{"compound": "cubic GaP", "system": "Cl substitutional on P (Cl_P), neutral, Cl relaxed off the site", "method": "r2SCAN meta-GGA", "remark": "rough, as an atom is too loosely held to be harmonic", "longitudinal force constant between Cl and each of the 2 nearest Ga atoms neighboring it or its starting site [eV/Å²]": 2.7, "Cl–Ga bond-stretching force constant (3rd to 4th closest Ga atoms among the neighbours of Cl and of its original site) [eV/Å²]": 1.0}